First-principles data

Ga6N3P2As (Pm, no. 6), neutral Li_i, supercell of 24 atoms; N12; density of states within about 0.4 eV of the Fermi level 0.124 states/eV per atom
A15 AlNb3, Lu_Nb, 4.17% Lu doping; MVS; density of states within about 0.4 eV of the Fermi level 1.079 states/eV per atom
Co2CuAs2O8 (001) (P-1, no. 2), thickness t = 12.4 Å; HISS; electron affinity 4.9 eV
TiW2Mn (F-43m), (110) surface, 6.5 Å film; PBEsol+SOC; work function 4.8 eV
Y8Ag2Ga (C2/m), (100) surface, 8.4 Å film; r2SCAN meta-GGA; density of states within about 0.2 eV of the Fermi level 1.130 states/eV per atom
Sn2Ta (0001) (P6_222, no. 180), thickness t = 4.9 Å; HSE06 hybrid DFT (remark: doubtful: it includes the strain energy of another functional's geometry); surface energy 1.2 J/m2
CuAg3La4 (110) (P4/mmm, no. 123), thickness t = 13.1 Å; HSE06 hybrid DFT (remark: doubtful: it includes the strain energy of another functional's geometry); surface energy 0.8 J/m2
Sr2Au3Ga6 (P-62m), (10-10) surface, 6.8 Å film; HISS; computed band gap 0.0 eV
Sn2AuNi (100) (Pmmn, no. 59), thickness t = 7.7 Å; SCAN+rVV10; work function 4.5 eV
Al3Pd4La2Si (P-4m2, no. 115), neutral V_Pd (site 1 of 3), 30-atom cell, chemical potentials of the pure elements; r2SCAN+SOC; defect formation energy 2.0 eV
ScNaRb2Br6 (I4/m, no. 87), neutral V_Br (4-fold site), supercell of 30 atoms; GGA-PBEsol; net spin moment of the cell 1 μB; largest spin moment on one atom 0.358 μB
PtAuCu6 (P4/mmm); r2SCAN+rVV10; density of states within about 0.4 eV of the Fermi level 0.260 states/eV per atom
Ru3Mo2W (11-20) (P-6m2, no. 187), thickness t = 5.5 Å; GGA-PBEsol; density of states within about 0.2 eV of the Fermi level 1.102 states/eV per atom
Ga4Pt3MnY2 (P-4m2, no. 115); PBEsol+DMFT; largest lasting moment of a d shell in the paramagnet 3.120 μB; largest instantaneous moment of a d shell 3.361 μB
CaF2-type CoSi2, Pt_Si, 1 out of 16; r2SCAN meta-GGA; density of states within about 0.4 eV of the Fermi level 0.348 states/eV per atom
CaRhCu4 (F-43m), Zn substituting for Cu, 1 in 16; DFT-LDA; density of states within about 0.4 eV of the Fermi level 0.437 states/eV per atom
Pb3In3Cu4Ti6 (Amm2, no. 38); GGA-PBEsol; density of states within about 0.4 eV of the Fermi level 0.746 states/eV per atom
AgAu (001) (Pmma, no. 51), thickness t = 10.0 Å; vdW-DF-cx; work function 4.9 eV
ZnAu4LaMg2 (10-10) (R-3m, no. 166), thickness t = 5.2 Å; r2SCAN meta-GGA; surface energy 1.0 J/m2
A15 NiV3, Cd_Ni, 1 out of 8; r2SCAN meta-GGA; density of states within about 0.4 eV of the Fermi level 1.287 states/eV per atom
ordered HfSe1.5Te0.5 (P3m1, no. 156), P_Te (site 1 of 2), 1 out of 8; HSE06+D3(BJ) (remark: doubtful: it includes the strain energy of another functional's geometry); substitution energy 1.1 eV
Ru2SrBaO6 (I-42m, no. 121), Bi_Ru, 1 out of 6; r2SCAN meta-GGA; lattice constant a 5.687 Å; lattice constant c 8.183 Å; mean distance from the doped site to its 6 nearest neighbours 2.246 Å; change in volume per atom 5.234 %
ZrLaSi (P4/nmm, no. 129); TM; energy of formation -0.7 eV/atom
BiSnPt2 (11-20) (P-6m2, no. 187), thickness t = 10.6 Å; HSE06 hybrid DFT; computed band gap 0.0 eV